Calculated properties

Task: estimate the rMS-RPBEl result for trigonal BaSrAlGa3O8 (P3) (remark: doubtful).
Answer: direction-averaged hole mass m_h (harmonic mean) 2.326 m0

Q: What does r2SCAN+rVV10 give for tetragonal NaAgIn2S4 (I-4)?
A: The direction-averaged hole mass m_h (harmonic mean) is 0.625 m0.

Task: estimate the GGA-PBEsol result for tetragonal NaGaSe2 (I4/mcm).
Answer: direction-averaged hole mass m_h (harmonic mean) 0.587 m0, isotropic shear modulus μ (Hill approximation) 14.89 GPa, VRH Young's modulus 38.54 GPa, elastic stiffness coefficient c11 40.94 GPa, elastic stiffness coefficient c12 29.86 GPa and elastic stiffness coefficient c13 10.79 GPa

Q: What does TASK give for Hf2ZrS2Se4 (C2/m)?
A: The direction-averaged hole mass m_h (harmonic mean) is 0.467 m0.

Task: estimate the GGA-PBEsol result for cubic Fr2ScInI6 (Fm-3m).
Answer: direction-averaged hole mass m_h (harmonic mean) 0.489 m0, isotropic shear modulus μ (Hill approximation) 5.96 GPa, VRH Young's modulus 15.84 GPa, elastic stiffness coefficient c11 35.87 GPa and elastic stiffness coefficient c12 5.12 GPa

Q: What does GGA-PBEsol give for hexagonal KAgTe (P6_3/mmc)?
A: The direction-averaged hole mass m_h (harmonic mean) is 0.113 m0, the isotropic shear modulus μ (Hill approximation) is 15.92 GPa, the VRH Young's modulus is 39.96 GPa, the elastic stiffness coefficient c11 is 80.43 GPa and the elastic stiffness coefficient c12 is 36.74 GPa.

Q: What does GGA-PBEsol give for monoclinic Ba2CdO3 (C2/c)?
A: The direction-averaged hole mass m_h (harmonic mean) is 2.187 m0, the isotropic shear modulus μ (Hill approximation) is 28.25 GPa, the VRH Young's modulus is 74.16 GPa, the Poisson's ratio (Voigt–Reuss–Hill average) is 0.313 and the polycrystalline longitudinal sound velocity is 4.011 km/s.

Q: What does TASK give for BeCdSi2P4 (I-4)?
A: The direction-averaged hole mass m_h (harmonic mean) is 0.331 m0.

Task: estimate the PBEsol+D3(BJ) result for Al2InB2As5 (Cm) (remark: doubtful: the gap is so narrow that the bands may be inverted).
Answer: direction-averaged hole mass m_h (harmonic mean) 0.294 m0

Q: What does r²SCAN give for trigonal Cd6S3SeTe2 (P3m1)?
A: The direction-averaged hole mass m_h (harmonic mean) is 0.266 m0.

Task: estimate the r²SCAN result for cubic K2SrCdCl6 (Fm-3m) (remark: doubtful).
Answer: direction-averaged hole mass m_h (harmonic mean) 1.905 m0

Q: What does r²SCAN give for Fr3LaF6 (I4/m) (remark: doubtful: two programs disagree under PBEsol)?
A: The direction-averaged hole mass m_h (harmonic mean) is 1.335 m0.

Q: What does rSCAN give for orthorhombic Cd3ZnS2Te2 (Pmm2)?
A: The direction-averaged hole mass m_h (harmonic mean) is 0.262 m0.

Q: What does LDA (VWN) give for cubic CaZnGa4O8 (F-43m) (remark: doubtful)?
A: The direction-averaged hole mass m_h (harmonic mean) is 3.851 m0.

Q: What does r2SCAN+rVV10 give for trigonal Fr6Te2SeS (P3)?
A: The direction-averaged hole mass m_h (harmonic mean) is 1.186 m0 and the alloy formation enthalpy from the P-6 parent compounds Fr3TeSe and Fr3TeS is 3.407 meV atom⁻¹.

Q: What does r²SCAN give for AgGa2AsSe2 (I-4m2)?
A: The direction-averaged hole mass m_h (harmonic mean) is 0.139 m0.

Q: What does r²SCAN give for monoclinic SrCaYAgSe4 (P2/m)?
A: The direction-averaged hole mass m_h (harmonic mean) is 0.591 m0, the highest zone-center phonon frequency of the computed cell is 229.2 cm^-1 and the alloy formation enthalpy from the P2/m parent compounds Ca2YAgSe4 and Sr2YAgSe4 is -11.48 meV atom⁻¹.

Q: What does r2SCAN+rVV10 give for Sn2Cl3Br (Cmcm)?
A: The direction-averaged hole mass m_h (harmonic mean) is 1.569 m0.

Q: What does r²SCAN give for tetragonal InGa4P3As2 (I-4m2)?
A: The direction-averaged hole mass m_h (harmonic mean) is 0.189 m0.

Q: What does GGA-PBEsol give for tetragonal Na2MnGeS4 (I-4)?
A: The direction-averaged hole mass m_h (harmonic mean) is 4.853 m0, the highest zone-center phonon frequency of the computed cell is 379.2 cm^-1 and the maximum spin magnetic moment on a single atom is 4.013 μB.

Task: estimate the revTPSS result for tetragonal SrAg2Te2 (I4/mmm).
Answer: direction-averaged hole mass m_h (harmonic mean) 0.428 m0

Q: What does GGA-PBEsol give for Ba3MgO4 (Pmmm)?
A: The direction-averaged hole mass m_h (harmonic mean) is 0.824 m0.

Q: What does SCAN+rVV10 give for beta-CsSiH3?
A: The direction-averaged hole mass m_h (harmonic mean) is 1.087 m0.

Q: What does GGA-PBEsol give for rhombohedral LuCuOS (R-3m)?
A: The direction-averaged hole mass m_h (harmonic mean) is 0.735 m0, the isotropic shear modulus μ (Hill approximation) is 58.92 GPa, the VRH Young's modulus is 153.7 GPa, the elastic stiffness coefficient c11 is 209.4 GPa and the elastic stiffness coefficient c12 is 106.3 GPa.